First-principles data

r²SCAN run on Sc4RhZn2Ga (R-3m) finished: mean atomic volume = 18.0 A^3/atom
r²SCAN run on intermetallic YPd9Bi2 (P4/mmm) finished: abs. cross section per particle volume (small sphere in water, 400–700 nm) = 13 μm²/μm³, abs. cross section per particle volume (small sphere in water, 700–1350 nm) = 4.1 μm²/μm³
r²SCAN+rVV10 run on Rb2Y2USe6 (C2/m) finished: Se 4p orbital occupancy per atom = 4.7, Se 4p-band center vs. VBM (occupied states) = -2.32 eV
r²SCAN run on Zr2NbRu (P4/mmm) finished: abs. cross section per particle volume (small sphere in water, 400–700 nm) = 13 μm²/μm³, abs. cross section per particle volume (small sphere in water, 700–1350 nm) = 4.5 μm²/μm³
r²SCAN+rVV10 run on TlLaCdCl6 (thallium lanthanum cadmium chloride) (P-31c) finished: average Bader charge of Tl = 0.79 e, average Bader charge of La = 2.13 e, average Bader charge of Cd = 1.23 e, average Bader charge of Cl = -0.69 e
r²SCAN run on ordered Hf0.5Zr0.5O2 (I4_1/a) finished: effective mass of conduction electrons within the a–b plane = 0.74 mₑ, electron effective mass along [001] = 2.5 mₑ
r²SCAN run on Fr3BiF6 (francium bismuth fluoride) (P2_1/c) finished: average Bader charge of Fr = 0.93 e, average Bader charge of Bi = 2.21 e, average Bader charge of F = -0.83 e
r²SCAN+U run on ScTi2O5 (Cc) finished: Sc 3d orbital occupancy per atom = 1.2, Sc 3d-band center vs. VBM (occupied states) = -5.49 eV, Ti 3d orbital occupancy per atom = 2.0, Ti 3d-band center vs. VBM (occupied states) = -4.73 eV, O 2p orbital occupancy per atom = 5.0, O 2p-band center vs. VBM (occupied states) = -5.04 eV
r²SCAN run on Ir7Sn4B3 (P63/m) finished: N(EF) = 0.39 per eV per atom
r²SCAN+rVV10 run on Rb2NpSnSe4 (rubidium neptunium tin selenide) (P2/m) finished: energy above the hull (EAH) = 23 meV/atom, cohesive energy (E_coh) = 3.94 eV atom⁻¹, crystallographic density Dx = 5.56 g/cc, ΔEf with SOC = -1.324 eV atom⁻¹
r²SCAN+rVV10 run on C3H8BrNPd (P2_1/c) finished: Br quadrupolar coupling magnitude = 170 MHz, max. NQR freq. (Br) = 85.5 MHz
r²SCAN+rVV10 run on C13H14N2O6S (P-1) finished: ΔEf = -0.41 eV atom⁻¹
r²SCAN run on LaAgAsO (P4/nmm) finished: real permittivity ε′ at 633 nm = 4.4, imaginary part of the relative permittivity at 633 nm = 1.8
r²SCAN+rVV10 run on Cs2LiYbI6 (cesium lithium ytterbium iodide) (Fm-3m) finished: electronic density of states N(EF) with SO coupling = 0.74 per eV per atom
r²SCAN+rVV10 run on CsTbGeBr6 (P312) finished: conduction-band effective mass = 1.80 mₑ
r²SCAN run on Ag4InF7 (silver indium fluoride) (P-1) finished: calculated Eg = 0.70 eV